Q: What does r2SCAN+rVV10 give for initially bare Ru(10-10), after adsorbing 2.2 Br per nm² (0.92 nm² cell) (remark: its electronic state is in doubt; r2SCAN+rVV10's magnetism here may be an artefact)?
A: The back bonds broken per computational cell is 0.